Relaxed structures from a DFT study of N on O's site in GeO2 (P3121)

They can include metastable forms and reference structures, such as a clean host or a free molecule. Learned potentials proposed many of the starting structures, and made any amorphous part.

A periodic cell (Ge42NO83, charge -1), relaxed in HSE06:
126
Lattice="-2.4936 4.3191 -11.3491 12.4682 -4.3191 0 -9.9746 -8.6383 0" pbc="T T T"
Ge 1.382 -6.293 -11.343
Ge 3.855 -1.943 -11.343
O 8.261 -0.417 -10.855
O 0.759 -4.756 -10.822
O -9.149 -4.737 -10.837
O -4.204 -4.732 -10.804
O -6.731 -0.426 -10.828
O -1.741 -0.429 -10.812
O 3.238 -0.415 -10.818
O 1.268 -7.36 -9.978
O -3.739 -7.35 -9.994
O -6.242 -3.023 -9.982
O -1.284 -3.044 -9.993
O 3.725 -3.024 -9.982
O -3.74 1.321 -10.004
O 1.292 1.389 -9.909
Ge -10.154 -4.351 -9.492
Ge -5.222 -4.325 -9.453
Ge -0.244 -4.328 -9.466
Ge 4.747 -4.324 -9.459
Ge -2.739 0.017 -9.46
Ge 2.248 0.039 -9.452
Ge 7.266 -0.015 -9.489
O 6.236 -1.311 -8.963
O -6.232 -5.618 -8.904
O -1.259 -5.633 -8.938
O 3.725 -5.624 -8.934
O -3.783 -1.269 -8.934
O 1.22 -1.274 -8.942
O -1.236 3.017 -8.943
O -1.739 -8.236 -8.099
O -9.216 -3.913 -8.081
O -4.242 -3.88 -8.081
O 0.74 -3.89 -8.098
O 5.736 -3.9 -8.089
O -1.758 0.427 -8.079
O 3.272 0.394 -8.077
Ge -6.11 -6.702 -7.552
Ge -1.127 -6.701 -7.569
Ge 3.856 -6.694 -7.563
Ge 1.359 -2.35 -7.584
Ge 6.354 -2.36 -7.578
Ge -3.64 -2.338 -7.566
Ge -1.117 1.959 -7.572
O -1.992 -2.559 -7.069
O 3.001 -2.587 -7.078
O -4.468 -6.926 -7.032
O 0.509 -6.925 -7.041
O -6.972 -2.583 -7.036
O 7.989 -2.6 -7.05
O 0.507 1.694 -7.021
O 0.508 -10.338 -6.208
O -6.969 -6.056 -6.181
O -1.98 -6.047 -6.199
O 2.996 -6.04 -6.197
O -4.489 -1.698 -6.186
O 0.506 -1.72 -6.202
O 5.492 -1.695 -6.22
Ge -8.605 -6.298 -5.653
Ge -3.615 -6.275 -5.662
Ge 1.358 -6.265 -5.67
Ge 6.338 -6.245 -5.657
Ge -1.133 -1.947 -5.682
Ge 3.853 -1.945 -5.698
Ge 8.848 -1.948 -5.681
O 0.732 -4.734 -5.155
O 3.228 -0.42 -5.158
O -1.759 -9.059 -5.15
O 3.253 -9.07 -5.148
O -4.228 -4.735 -5.147
O 5.711 -4.724 -5.13
O -1.738 -0.409 -5.148
O 3.705 -3.036 -4.36
O -8.75 -7.36 -4.287
O -3.753 -7.338 -4.291
O 1.234 -7.342 -4.306
O -6.25 -3.017 -4.303
O -1.313 -3.044 -4.347
O 8.72 -3.014 -4.313
Ge -2.743 -8.65 -3.767
Ge 2.263 -8.638 -3.783
Ge -5.224 -4.314 -3.78
Ge -0.26 -4.307 -3.779
Ge 9.736 -4.315 -3.78
Ge 2.225 -0.056 -3.77
Ge 4.736 -4.278 -3.737
O 1.238 -9.938 -3.257
O -6.247 -5.616 -3.266
O -1.283 -5.634 -3.292
O 3.73 -5.611 -3.25
O 8.712 -5.616 -3.261
O 1.198 -1.347 -3.27
O 6.203 -1.297 -3.235
O -6.74 -8.223 -2.427
O -1.737 -8.224 -2.41
O 3.253 -8.215 -2.416
O -4.242 -3.893 -2.406
O 0.674 -3.907 -2.393
O 5.839 -3.915 -2.444
O 10.72 -3.895 -2.407
Ge 1.375 -11.004 -1.885
Ge -6.121 -6.699 -1.905
Ge -1.13 -6.676 -1.908
Ge 3.861 -6.675 -1.884
Ge -3.62 -2.357 -1.884
Ge 1.513 -2.435 -1.886
Ge 6.347 -2.36 -1.849
N 3.176 -2.745 -1.497
O 3.013 -11.241 -1.371
O -4.477 -6.92 -1.384
O 0.508 -6.911 -1.382
O 5.501 -6.916 -1.368
O -1.985 -2.601 -1.379
O 8.024 -2.571 -1.399
O 0.556 -1.726 -0.558
O 0.529 -10.349 -0.511
O 3.01 -6.087 -0.487
O -6.963 -6.033 -0.532
O -1.986 -6.038 -0.53
O 7.989 -6.028 -0.515
O -4.386 -10.379 -0.424
Ge 3.86 -2.002 -0.083
Ge -1.119 -10.588 -0.007
Ge -3.624 -6.281 -0.008
Ge 1.359 -6.278 -0.001
Ge -1.067 -1.948 -0.045

A periodic cell (Ge42NO83, charge +2, net moment 1 μB), relaxed in HSE06:
126
Lattice="-2.4936 4.3191 -11.3491 12.4682 -4.3191 0 -9.9746 -8.6383 0" pbc="T T T"
Ge -6.071 -1.991 -11.334
Ge 3.989 -1.963 -11.319
Ge 1.307 2.344 -11.329
O -1.763 -0.444 -10.878
O -9.197 -4.727 -10.779
O -4.245 -4.726 -10.834
O 0.744 -4.699 -10.836
O -6.686 -0.445 -10.834
O 3.38 -0.42 -10.808
O 8.385 -0.327 -10.464
Ge -2.998 2.686 -10.374
O 1.128 -7.368 -10.094
O -3.811 -7.331 -9.999
O 3.794 -3.052 -9.979
O -1.242 -2.984 -9.996
O 1.265 1.243 -9.995
O -6.218 -3.016 -9.933
O -3.654 1.24 -9.739
Ge 4.787 -4.38 -9.46
Ge -0.25 -4.304 -9.456
Ge -10.234 -4.222 -9.511
Ge 2.331 -0.031 -9.465
Ge -5.226 -4.351 -9.444
Ge -2.681 -0.196 -9.43
Ge 7.134 0.091 -9.274
O -1.47 2.97 -9.245
O -6.265 -5.656 -8.967
O 3.787 -5.716 -8.956
O 1.309 -1.342 -8.972
O -1.268 -5.613 -8.932
O -3.754 -1.427 -8.925
O 6.166 -1.287 -8.881
O 0.764 -3.918 -8.098
O 5.752 -3.945 -8.077
O -1.601 0.297 -8.137
O 3.256 0.409 -8.058
O -4.248 -3.999 -8.042
O -9.401 -3.905 -8.043
O -1.898 -8.133 -7.885
Ge -6.114 -6.679 -7.562
Ge 1.4 -2.388 -7.582
Ge -1.184 1.879 -7.626
Ge 3.858 -6.721 -7.537
Ge -1.153 -6.607 -7.504
Ge -3.633 -2.469 -7.52
Ge 6.295 -2.393 -7.529
O 0.48 1.934 -7.214
O 0.489 -6.969 -7.066
O -4.476 -6.875 -7.018
O -1.975 -2.633 -7.047
O 3.02 -2.637 -7.016
O 7.954 -2.581 -7.041
O -7.013 -2.741 -6.948
O 0.443 -10.295 -6.37
O -6.995 -6.011 -6.216
O 2.993 -6.001 -6.221
O -4.493 -1.739 -6.202
O 0.528 -1.71 -6.232
O -1.981 -5.916 -6.143
O 5.477 -1.747 -6.141
Ge 1.36 -6.284 -5.72
Ge -8.649 -6.183 -5.75
Ge -1.103 -1.954 -5.703
Ge 8.812 -1.903 -5.697
Ge 6.349 -6.302 -5.644
Ge -3.62 -6.226 -5.644
Ge 3.831 -1.961 -5.631
O 0.653 -4.756 -5.303
O 3.231 -8.977 -5.182
O 5.701 -4.748 -5.212
O -1.701 -0.391 -5.217
O -1.709 -9.004 -5.137
O -4.2 -4.678 -5.111
O 3.209 -0.416 -5.145
O -8.827 -7.31 -4.431
O -3.754 -7.31 -4.288
O 1.261 -7.262 -4.285
O -1.247 -2.992 -4.305
O 8.78 -2.979 -4.329
O 3.702 -3.014 -4.242
O -6.106 -2.914 -4.169
Ge -0.295 -4.392 -3.903
Ge -2.73 -8.614 -3.776
Ge 2.291 -8.56 -3.769
Ge 4.75 -4.338 -3.813
Ge 9.841 -4.248 -3.823
Ge 2.203 0.087 -3.826
Ge -5.076 -4.227 -3.683
O 1.236 -9.855 -3.283
O 3.78 -5.667 -3.273
O -1.301 -5.646 -3.271
O 6.236 -1.308 -3.309
O 1.127 -1.176 -3.263
O 8.897 -5.579 -3.204
O -6.133 -5.486 -3.141
O 0.819 -3.977 -2.616
O -6.796 -8.127 -2.451
O -1.743 -8.238 -2.391
O 3.322 -8.222 -2.403
O 5.749 -3.924 -2.446
O -3.942 -3.841 -2.369
O 10.799 -3.844 -2.436
Ge 1.173 -2.398 -2.055
Ge 1.376 -10.92 -1.919
Ge -6.076 -6.658 -1.863
Ge -1.102 -6.705 -1.894
Ge 3.969 -6.691 -1.88
Ge 6.337 -2.374 -1.943
Ge -3.448 -2.278 -1.832
O 3.023 -11.173 -1.428
O 0.555 -6.928 -1.417
O 5.624 -6.893 -1.359
O 7.956 -2.602 -1.364
O -1.508 -2.492 -1.422
O -4.457 -6.981 -1.333
O 2.559 -2.525 -1.069
N -0.396 -2.036 -0.924
O 5.356 -1.722 -0.658
O 0.506 -10.36 -0.52
O -6.941 -6.048 -0.471
O -1.944 -6.045 -0.516
O 3.072 -6.03 -0.534
O 8.187 -6.059 -0.426
Ge 3.857 -10.523 -0.053
Ge 1.425 -6.287 -0.054
Ge -1.142 -10.576 -0.018

A periodic cell (Ge42NO83, charge +1, net moment 2 μB), relaxed in HSE06:
126
Lattice="-2.4936 4.3191 -11.3491 12.4682 -4.3191 0 -9.9746 -8.6383 0" pbc="T T T"
Ge 1.356 -6.255 -11.325
Ge -3.704 -6.226 -11.343
Ge 3.951 -1.938 -11.337
Ge 1.18 2.381 -11.33
O -4.306 -4.676 -10.85
O -6.705 -0.386 -10.855
O -1.773 -0.394 -10.862
O -9.243 -4.685 -10.754
O 0.727 -4.715 -10.848
O 3.358 -0.385 -10.831
O 8.081 -0.35 -10.724
Ge -3.047 2.856 -10.689
O -1.258 -2.983 -9.993
O 3.783 -3 -9.972
O 1.229 1.273 -9.996
O 1.215 -7.306 -9.93
O -3.875 -7.239 -9.929
O -6.236 -2.94 -9.932
O -3.63 1.418 -9.859
Ge -0.239 -4.285 -9.461
Ge 4.803 -4.307 -9.457
Ge 2.317 0.019 -9.483
Ge -5.237 -4.268 -9.434
Ge -10.19 -4.239 -9.372
Ge -2.682 0.015 -9.431
Ge 7.087 0.103 -9.355
O 1.32 -1.309 -8.979
O -6.267 -5.565 -8.918
O -1.239 -5.598 -8.916
O 3.8 -5.624 -8.927
O -3.756 -1.243 -8.924
O -1.258 3.06 -8.893
O 6.099 -1.222 -8.841
O -4.208 -3.874 -8.087
O 0.796 -3.888 -8.124
O 5.797 -3.893 -8.091
O -1.624 0.399 -8.095
O 3.261 0.46 -8.09
O -1.806 -8.18 -8.042
O -9.189 -3.876 -8.015
Ge -1.098 -6.67 -7.551
Ge -6.09 -6.647 -7.563
Ge 1.428 -2.361 -7.598
Ge -3.594 -2.337 -7.573
Ge 3.947 -6.659 -7.536
Ge 6.341 -2.345 -7.527
Ge -1.083 1.943 -7.525
O 0.537 -7.046 -7.085
O -4.443 -6.887 -7.06
O -1.937 -2.554 -7.111
O 8.004 -2.54 -7.06
O -6.901 -2.632 -6.997
O 3.053 -2.609 -7.039
O 0.57 1.787 -7.046
O 0.536 -10.379 -6.169
O -6.913 -6.019 -6.16
O -1.941 -6.021 -6.17
O 3.042 -6.018 -6.197
O -4.412 -1.699 -6.172
O 0.564 -1.707 -6.231
O 5.516 -1.764 -6.11
Ge 1.405 -6.355 -5.738
Ge -3.586 -6.276 -5.67
Ge -8.559 -6.221 -5.656
Ge -1.078 -1.944 -5.729
Ge 8.856 -1.936 -5.671
Ge 6.426 -6.277 -5.637
Ge 3.861 -1.973 -5.634
O 0.655 -4.838 -5.365
O 5.749 -4.748 -5.168
O -1.669 -0.411 -5.16
O -1.704 -9.039 -5.127
O 3.286 -9.012 -5.123
O -4.184 -4.735 -5.135
O 3.238 -0.435 -5.123
O -1.237 -3.059 -4.397
O -3.755 -7.353 -4.313
O -8.719 -7.286 -4.287
O 1.273 -7.328 -4.3
O 3.697 -3.047 -4.265
O 8.723 -3.035 -4.322
O -6.128 -2.983 -4.231
Ge -0.294 -4.456 -3.974
Ge -2.732 -8.649 -3.776
Ge 4.737 -4.367 -3.807
Ge 9.794 -4.294 -3.812
Ge 2.243 0.025 -3.777
Ge 2.295 -8.62 -3.744
Ge -5.134 -4.321 -3.742
O -1.313 -5.69 -3.317
O 3.758 -5.695 -3.282
O -3.653 -1.306 -3.255
O 6.213 -1.324 -3.301
O 1.128 -1.23 -3.298
O 1.261 -9.919 -3.232
O -6.187 -5.588 -3.204
O 0.853 -4.052 -2.711
O -6.76 -8.221 -2.387
O -1.759 -8.25 -2.385
O 3.285 -8.239 -2.36
O -4.074 -3.913 -2.395
O 5.697 -3.938 -2.419
O 10.724 -3.883 -2.402
Ge 1.063 -2.464 -2.096
Ge 1.34 -10.98 -1.857
Ge -6.108 -6.696 -1.861
Ge -1.127 -6.705 -1.905
Ge 3.913 -6.695 -1.864
Ge -3.534 -2.353 -1.895
Ge 6.261 -2.377 -1.92
O -1.685 -2.725 -1.692
O 0.521 -6.901 -1.395
O 5.568 -6.89 -1.353
O 2.95 -11.299 -1.282
O -4.476 -6.95 -1.336
O 7.869 -2.598 -1.312
N -0.634 -2.148 -1.187
O 2.387 -2.51 -1.011
O 5.223 -1.713 -0.697
O -1.974 -6.009 -0.551
O 0.432 -10.343 -0.516
O 8.131 -6.081 -0.487
O -6.983 -6.042 -0.504
O 3.025 -6.006 -0.53
Ge -3.602 -6.255 0.001
Ge 1.378 -6.246 -0.024

A periodic cell (Ge42NO83, charge +2, net moment 1 μB), relaxed in HSE06:
126
Lattice="-2.4936 4.3191 -11.3491 12.4682 -4.3191 0 -9.9746 -8.6383 0" pbc="T T T"
Ge -3.57 -6.269 -11.302
Ge 1.371 -6.273 -11.339
Ge -6.116 -1.936 -11.345
Ge 3.868 -1.948 -11.346
Ge 1.287 2.371 -11.342
O 0.776 -4.71 -10.864
O 3.185 -0.408 -10.895
O 8.231 -0.438 -10.882
O -9.262 -4.717 -10.834
O -4.247 -4.745 -10.832
O -6.736 -0.402 -10.822
O -1.761 -0.409 -10.841
O -6.235 -2.999 -9.968
O -1.296 -3.027 -9.993
O 3.724 -2.995 -9.97
O -3.76 1.309 -9.979
O 1.177 1.3 -9.983
O -3.694 -7.327 -9.928
O 1.213 -7.305 -9.931
Ge -5.223 -4.306 -9.452
Ge -0.202 -4.271 -9.499
Ge 4.744 -4.305 -9.451
Ge 7.264 -0.052 -9.497
Ge -2.738 0.005 -9.457
Ge 2.208 -0.011 -9.5
Ge -10.214 -4.295 -9.432
O -6.258 -5.616 -8.963
O -1.2 -5.616 -8.971
O 1.198 -1.315 -8.967
O 3.709 -5.596 -8.921
O -3.753 -1.306 -8.934
O 6.219 -1.299 -8.918
O -1.263 3.042 -8.921
O -1.633 -8.296 -8.157
O -9.201 -3.88 -8.076
O -4.231 -3.917 -8.072
O 0.755 -3.9 -8.098
O 5.72 -3.902 -8.062
O -1.744 0.419 -8.089
O 3.218 0.399 -8.137
Ge -0.89 -6.8 -7.771
Ge -6.179 -6.697 -7.611
Ge 3.882 -6.662 -7.56
Ge -3.602 -2.373 -7.572
Ge 1.354 -2.353 -7.578
Ge 6.358 -2.374 -7.554
Ge -1.123 1.952 -7.568
O 3.002 -2.574 -7.072
O 0.518 1.715 -7.053
O -4.536 -6.95 -7.036
O 0.639 -7.004 -7.039
O -6.942 -2.564 -7.047
O -1.97 -2.639 -7.04
O 7.995 -2.609 -7.035
N -2.083 -6.227 -6.341
O 0.522 -10.347 -6.191
O -6.972 -6.055 -6.202
O -4.438 -1.736 -6.173
O 0.514 -1.718 -6.192
O 5.505 -1.717 -6.177
O 3.067 -6.001 -6.149
Ge -8.617 -6.276 -5.674
Ge 6.396 -6.289 -5.67
Ge 8.862 -1.953 -5.678
Ge -1.128 -1.949 -5.676
Ge 3.846 -1.902 -5.714
Ge -3.855 -6.319 -5.586
Ge 1.429 -6.281 -5.645
O 3.245 -9.05 -5.164
O -1.754 -9.035 -5.184
O 0.645 -4.792 -5.228
O -1.761 -0.418 -5.162
O -4.27 -4.734 -5.094
O 5.811 -4.729 -5.09
O 3.253 -0.381 -5.149
O -3.816 -7.398 -4.25
O -8.752 -7.325 -4.291
O 1.266 -7.329 -4.275
O -6.287 -3.008 -4.291
O -1.277 -3.032 -4.314
O 3.683 -3.007 -4.346
O 8.719 -2.987 -4.283
Ge 4.613 -4.371 -3.913
Ge -2.716 -8.667 -3.788
Ge 2.27 -8.661 -3.777
Ge -0.258 -4.335 -3.799
Ge 9.735 -4.312 -3.782
Ge 2.242 0.008 -3.777
Ge -5.277 -4.292 -3.713
O 1.237 -9.947 -3.252
O -1.276 -5.669 -3.322
O 6.243 -1.357 -3.268
O 1.233 -1.319 -3.291
O -6.257 -5.637 -3.241
O 3.666 -5.584 -3.182
O 8.683 -5.589 -3.245
O 0.777 -3.94 -2.461
O 5.766 -3.895 -2.469
O -6.729 -8.242 -2.406
O -1.767 -8.244 -2.402
O 3.283 -8.248 -2.421
O -4.262 -3.877 -2.374
O 10.729 -3.913 -2.41
Ge 1.387 -11.023 -1.889
Ge -6.118 -6.709 -1.867
Ge -1.145 -6.691 -1.904
Ge 1.367 -2.392 -1.93
Ge -3.617 -2.341 -1.878
Ge 3.853 -6.724 -1.847
Ge 6.408 -2.248 -1.806
O 3.02 -11.263 -1.355
O -4.473 -6.933 -1.359
O 0.498 -6.916 -1.395
O 5.517 -6.889 -1.395
O -1.975 -2.618 -1.397
O 3.02 -2.615 -1.41
O 8 -2.631 -1.31
O 0.539 -10.357 -0.515
O -6.957 -6.061 -0.488
O 2.991 -6.066 -0.496
O -1.99 -6.02 -0.543
O 8 -6.001 -0.505
O 0.534 -1.764 -0.538
O 5.451 -1.746 -0.486
Ge 1.332 -6.268 -0.01
Ge -1.11 -1.982 -0.026

A periodic cell (Ge42NO83, net moment 1 μB), relaxed in HSE06:
126
Lattice="-2.4936 4.3191 -11.3491 12.4682 -4.3191 0 -9.9746 -8.6383 0" pbc="T T T"
Ge -3.619 -6.279 -11.346
Ge 1.364 -6.279 -11.346
Ge -1.128 -1.957 -11.348
O 8.22 -0.426 -10.851
O -9.236 -4.744 -10.842
O -4.24 -4.742 -10.831
O 0.758 -4.735 -10.834
O -6.73 -0.419 -10.835
O -1.75 -0.422 -10.828
O 3.241 -0.418 -10.833
O -3.74 -7.335 -9.967
O 1.227 -7.342 -9.974
O -6.247 -3.022 -9.984
O -1.261 -3.022 -9.976
O 3.726 -3.02 -9.979
O -3.766 1.297 -9.986
O 1.224 1.296 -9.982
Ge -10.215 -4.327 -9.462
Ge -5.228 -4.325 -9.459
Ge -0.232 -4.322 -9.462
Ge 4.75 -4.322 -9.462
Ge -2.744 -0.003 -9.46
Ge 2.248 -0.005 -9.462
Ge 7.256 -0.007 -9.462
O -1.241 -5.639 -8.951
O -6.252 -5.626 -8.937
O 3.73 -5.626 -8.941
O -3.767 -1.305 -8.938
O 1.229 -1.311 -8.943
O 6.222 -1.298 -8.937
O -1.263 3.01 -8.942
O -1.695 -8.247 -8.11
O -9.209 -3.916 -8.101
O -4.231 -3.911 -8.091
O 0.753 -3.911 -8.086
O 5.741 -3.904 -8.091
O -1.76 0.414 -8.086
O 3.235 0.41 -8.089
Ge -6.123 -6.693 -7.565
Ge -1.089 -6.705 -7.577
Ge 3.874 -6.699 -7.577
Ge -3.629 -2.369 -7.566
Ge 1.366 -2.371 -7.568
Ge 6.352 -2.366 -7.568
Ge -1.136 1.949 -7.568
O 0.552 -6.959 -7.051
O -6.953 -2.609 -7.058
O -4.487 -6.928 -7.038
O -1.988 -2.608 -7.049
O 3.005 -2.605 -7.048
O 7.99 -2.598 -7.043
O 0.501 1.705 -7.046
O 0.509 -10.35 -6.197
O 3.033 -6.054 -6.196
O -6.982 -6.047 -6.196
N -1.92 -5.908 -6.155
O -4.477 -1.727 -6.187
O 0.507 -1.72 -6.201
O 5.497 -1.717 -6.196
Ge -8.619 -6.284 -5.675
Ge -3.641 -6.262 -5.662
Ge 1.392 -6.281 -5.681
Ge 6.347 -6.272 -5.675
Ge -1.131 -1.96 -5.678
Ge 3.858 -1.954 -5.676
Ge 8.845 -1.941 -5.675
O 3.239 -9.063 -5.156
O -1.748 -9.037 -5.157
O -4.324 -4.742 -5.167
O 0.8 -4.736 -5.152
O 5.73 -4.731 -5.165
O -1.75 -0.424 -5.159
O 3.239 -0.417 -5.157
O -8.755 -7.348 -4.302
O -3.76 -7.334 -4.29
O 1.237 -7.339 -4.305
O -6.282 -2.999 -4.291
O -1.257 -3.032 -4.313
O 3.725 -3.015 -4.301
O 8.715 -3.006 -4.302
Ge -2.739 -8.642 -3.776
Ge 2.255 -8.644 -3.783
Ge -5.272 -4.314 -3.776
Ge -0.233 -4.339 -3.806
Ge 4.745 -4.322 -3.787
Ge 9.731 -4.318 -3.788
Ge 2.248 -0.009 -3.784
O 1.229 -9.944 -3.263
O -1.246 -5.65 -3.283
O 3.719 -5.621 -3.264
O 8.704 -5.618 -3.268
O 1.228 -1.315 -3.269
O 6.221 -1.314 -3.265
O -6.288 -5.617 -3.244
O -6.733 -8.232 -2.415
O -1.746 -8.233 -2.405
O 3.244 -8.226 -2.412
O -4.254 -3.904 -2.423
O 0.737 -3.92 -2.418
O 5.739 -3.913 -2.417
O 10.725 -3.909 -2.418
Ge 1.366 -11.012 -1.893
Ge -6.123 -6.695 -1.887
Ge -1.123 -6.695 -1.894
Ge 3.857 -6.688 -1.894
Ge -3.631 -2.37 -1.901
Ge 1.359 -2.385 -1.901
Ge 6.353 -2.378 -1.89
O 3.006 -11.245 -1.372
O -4.478 -6.923 -1.379
O 0.513 -6.933 -1.368
O 5.496 -6.926 -1.373
O -1.991 -2.614 -1.385
O 2.999 -2.618 -1.378
O 7.99 -2.614 -1.364
O -4.483 -10.363 -0.525
O 0.512 -10.361 -0.523
O -6.966 -6.057 -0.505
O -1.984 -6.036 -0.531
O 3.004 -6.039 -0.521
O 7.99 -6.041 -0.525
O 0.505 -1.734 -0.529
Ge -3.621 -6.276 -0.007
Ge 6.351 -6.275 -0.002
Ge -1.136 -1.964 -0.014
Ge 3.851 -1.962 -0.008

A periodic cell (Ge42NO83, net moment 1 μB), relaxed in HSE06:
126
Lattice="-2.4936 4.3191 -11.3491 12.4682 -4.3191 0 -9.9746 -8.6383 0" pbc="T T T"
Ge -3.597 -6.265 -11.344
Ge 3.863 -1.954 -11.347
Ge 1.413 2.375 -11.341
O -9.167 -4.719 -10.81
O -4.215 -4.729 -10.824
O 0.764 -4.74 -10.829
O -6.733 -0.422 -10.834
O -1.736 -0.415 -10.828
O 3.248 -0.417 -10.827
O 8.233 -0.413 -10.836
O -3.744 -7.33 -9.974
O 1.243 -7.348 -9.986
O -6.245 -3.022 -9.98
O -1.26 -3.026 -9.987
O 3.731 -3.017 -9.974
O -3.754 1.306 -9.984
O 1.26 1.313 -9.963
Ge -10.19 -4.32 -9.459
Ge -5.22 -4.322 -9.46
Ge -0.233 -4.324 -9.463
Ge 4.752 -4.323 -9.458
Ge -2.733 0.004 -9.461
Ge 7.249 0 -9.46
Ge 2.268 -0.004 -9.448
O -1.237 3.008 -8.953
O -6.239 -5.628 -8.941
O -1.256 -5.626 -8.942
O 3.727 -5.623 -8.936
O -3.762 -1.296 -8.944
O 1.239 -1.302 -8.931
O 6.226 -1.304 -8.944
O -1.734 -8.227 -8.088
O -9.227 -3.9 -8.07
O -4.24 -3.901 -8.084
O 0.752 -3.906 -8.088
O 5.745 -3.906 -8.09
O -1.743 0.417 -8.089
O 3.262 0.408 -8.079
Ge -6.104 -6.688 -7.565
Ge -1.121 -6.689 -7.569
Ge 3.862 -6.681 -7.558
Ge -3.626 -2.36 -7.571
Ge 1.37 -2.372 -7.562
Ge 6.363 -2.369 -7.573
Ge -1.117 1.952 -7.574
O -1.981 -2.586 -7.067
O 8.002 -2.603 -7.051
O -4.464 -6.92 -7.047
O 0.519 -6.919 -7.049
O -6.967 -2.595 -7.042
O 3.008 -2.613 -7.037
O 0.519 1.712 -7.044
O 0.521 -10.349 -6.206
O -6.962 -6.036 -6.197
O -1.974 -6.036 -6.197
O 3.006 -6.026 -6.189
O -4.473 -1.717 -6.193
O 0.511 -1.726 -6.191
O 5.508 -1.714 -6.204
Ge -8.601 -6.27 -5.676
Ge -3.612 -6.274 -5.673
Ge 1.367 -6.268 -5.674
Ge 6.356 -6.269 -5.668
Ge -1.134 -1.952 -5.685
Ge 3.872 -1.952 -5.677
Ge 8.858 -1.95 -5.682
O -1.733 -9.052 -5.161
O 3.252 -9.053 -5.153
O -4.232 -4.739 -5.152
O 0.742 -4.735 -5.152
O -1.738 -0.414 -5.156
O 3.248 -0.414 -5.165
O 5.739 -4.733 -5.149
O -8.735 -7.335 -4.302
O -3.752 -7.345 -4.306
O 1.234 -7.336 -4.305
O -6.25 -3.025 -4.304
O -1.297 -3.031 -4.328
O 3.752 -2.998 -4.29
O 8.723 -3.012 -4.308
Ge -2.724 -8.644 -3.787
Ge 2.259 -8.637 -3.784
Ge -5.228 -4.328 -3.784
Ge -0.277 -4.33 -3.798
Ge 4.766 -4.307 -3.765
Ge 9.739 -4.318 -3.785
Ge 2.256 -0.005 -3.793
O 1.238 -9.942 -3.266
O -6.243 -5.64 -3.269
O -1.287 -5.646 -3.284
O 3.739 -5.612 -3.259
O 8.711 -5.618 -3.267
O 1.238 -1.315 -3.28
O 6.234 -1.312 -3.267
O -6.726 -8.247 -2.413
O -1.739 -8.234 -2.41
O 3.244 -8.217 -2.412
O -4.244 -3.905 -2.411
O 0.671 -3.905 -2.405
O 5.795 -3.912 -2.416
O 10.732 -3.904 -2.414
Ge 1.377 -11.007 -1.894
Ge -6.108 -6.704 -1.896
Ge -1.131 -6.691 -1.898
Ge 3.863 -6.681 -1.891
Ge -3.626 -2.366 -1.897
Ge 1.355 -2.387 -1.909
Ge 6.388 -2.368 -1.889
O 3.018 -11.242 -1.38
O -4.468 -6.932 -1.377
O 0.511 -6.915 -1.381
O 5.499 -6.925 -1.366
N 3.077 -2.74 -1.415
O -1.988 -2.601 -1.378
O 8.029 -2.597 -1.374
O 0.536 -10.353 -0.515
O -4.426 -10.328 -0.518
O -6.96 -6.048 -0.526
O -1.981 -6.038 -0.526
O 3.003 -6.03 -0.522
O 7.994 -6.036 -0.522
O 0.508 -1.718 -0.535
Ge 3.869 -10.597 -0.004
Ge -3.619 -6.277 -0.003
Ge 1.363 -6.274 -0.004
Ge -1.129 -1.951 -0.01
